First-principles data

We ran r²SCAN+rVV10 on r²SCAN geometries on one impact of a neutral 25 eV Xe atom on bare Si(100), with buckled dimers (p(2×2)) (incident along the normal, aimed at a point 0.1 Å from the highest Si atom, on a line that passes 0.10 Å from Si at the top and 1.82 Å from Si 1.4 Å below the top, slab at 0 K, at the moment of the greatest force on the projectile) (remark: not checked against measurements; one trajectory, not a mean) and found that its potential energy (relative to the slab at rest and the projectile far away) is 4.02 eV.
We ran RPBE on r²SCAN geometries on one impact of a neutral 25 eV Cl atom on rearranged form of amorphous Si3N4 with NH2 and NH (incident along the normal, on a line that passes 1.12 Å from N 4.2 Å below the top and 0.41 Å from Si 5.2 Å below the top, slab at 0 K, at the moment of the greatest force on the projectile) (remark: not checked against measurements; one trajectory, not a mean; a learned potential made the glass) and found that its potential energy (relative to the slab at rest and the projectile far away) is 11.54 eV.
When one impact of a neutral 50 eV Ar atom on reconstructed F-terminated amorphous SiO₂ (incident along the normal, aimed at a point 0.1 Å from the highest Si atom, on a line that passes 0.89 Å from F 0.8 Å above the top and 0.10 Å from Si 0.4 Å below the top, slab at 0 K, at the moment of the greatest force on the projectile) is calculated with r2SCAN (remark: not checked against measurements; one trajectory, not a mean; a learned potential made the glass), the potential energy (relative to the slab at rest and the projectile far away) is 15.69 eV.
We ran RPBE on r²SCAN geometries on one impact of a neutral 15 eV Ar atom on initially bare W(110) after adding 14.2 O per nm² (incident along the normal, on a line that passes 1.43 Å from O 1.2 Å above the top and 1.75 Å from O 1.2 Å above the top, slab at 0 K, at the moment of the greatest force on the projectile) (remark: not checked against measurements; one trajectory, not a mean) and found that its potential energy (relative to the slab at rest and the projectile far away) is 12.60 eV.